With PBEsol, we obtain for a Be_Mg center in chalcopyrite MgSiP2 (1-in-10 replacement) an energy of substitution of 0.80 eV.

With TM, we obtain for an Y_W center in tungsten phosphide (WP2) [C2/m] (1-in-12 replacement) (remark: doubtful: it includes the strain energy of another functional's geometry) an energy of substitution of 0.41 eV.

With PBEsol, we obtain for a Bi_Ni center in Ge1 Ni2 O4 [Fd-3m] (1-in-8 replacement) an energy of substitution of 1.25 eV.

With r²SCAN+SOC, we obtain for a W_Hf center (6-fold site) in hafnium vanadium tin antimonide (Hf10VSnSb4) [C2] (1-in-20 replacement) (remark: doubtful: it includes the strain energy of another functional's geometry) an energy of substitution of 1.23 eV.